Simulation summary

orthorhombic Ni5Au7AgIn3 (Amm2) / DFT (PBE) / electronic density of states near the Fermi level (within about 0.4 eV): 0.631 states/eV per atom
RbCdF3 (Pm-3m), -1.5% biaxial strain in the (110) plane / WC / elastic strain energy: 2.445 meV/atom / average in-plane normal stress (+ tensile, − compressive): -1.616 GPa
tetragonal Pb2GaNbO6 (P4/mmm), +1% (100) biaxial strain / MACE-MPA-0 (machine-learned potential) / mean atomic volume: 13.4 Å³/atom
orthorhombic Ga3PSb2 (Imm2), -1.2% (010) biaxial strain / WC / elastic strain energy: 3.233 meV/atom / average in-plane normal stress (+ tensile, − compressive): -1.603 GPa
low quartz (SiO2), +1% (11-20) biaxial strain / DFT (PBE) / out-of-plane strain ε_⊥ for the (11-20) orientation: -0.100 %
GaAl2BN4 (P3m1) / DFT (PBEsol) / calculated smallest direct gap: 3.489 eV
tetragonal BaPbW2O8 (I-4) / PET-MAD-S 1.6 (machine-learned potential) / C44: 21.29 GPa / Voigt-Reuss-Hill Poisson ratio ν_VRH: 0.391 / polycrystalline P-wave velocity: 3.487 km/s / speed of sound (shear waves, polycrystal): 1.476 km/s / Debye temperature from elastic wave velocities: 197.7 K
orthorhombic Sr2OI2 (Cmmm), at the lattice parameters of Ba2OI2 / DFT (PBEsol) / calculated E_gap: 2.10 eV
rhombohedral AlTaCSi (R3m) / PET-OMAD-S (machine-learned potential) / modulus of rigidity (Hill average): 83.87 GPa / E_Hill: 215.3 GPa / C11: 278.1 GPa / C12: 117.3 GPa / C13: 96.31 GPa / C33: 316.3 GPa
rhombohedral InB3P2Sb2 (R3m) / SevenNet-0 (machine-learned potential) / mean atomic volume: 18.2 Å³/atom
orthorhombic ordered Hf0.5Zr0.25Ti0.25O2 (C222), +0.8% [001] uniaxial strain / r2SCAN meta-GGA / maximum distance from Ti to its first-shell neighbors: 2.038 Å / mean lateral strain ε_lat: -0.335 %
tetragonal SrPbTi2O6 (P4/mmm), +0.75% (001) biaxial strain / PET-MAD-S 1.6 (machine-learned potential) (remark: without LO-TO splitting) / highest Γ-point phonon frequency: 719 cm⁻¹
trigonal TiNb2N3 (P-3m1) / DFT (PBEsol) / formation energy from the elements: -1.44 eV atom⁻¹
hexagonal LaPd5 (P6/mmm) / MACE-MPA-0 (machine-learned potential) / modulus of rigidity (Hill average): 45.66 GPa / E_Hill: 121.0 GPa / C11: 173.1 GPa / C12: 92.97 GPa / C13: 74.12 GPa / C33: 207.7 GPa
monoclinic ordered Sn0.375Ge0.625 (Cm), sheared by +4.5% between the [010] and [100] axes / PET-OMat-S (machine-learned potential) / elastic strain energy: 4.139 meV/atom / shear stress component: 1.045 GPa
monoclinic ordered In0.5Ga0.5Sb0.25As0.75 (Pm) / MACE-MPA-0+D3(BJ) (machine-learned potential) (remark: without LO-TO splitting) / highest Γ-point phonon frequency: 247 cm⁻¹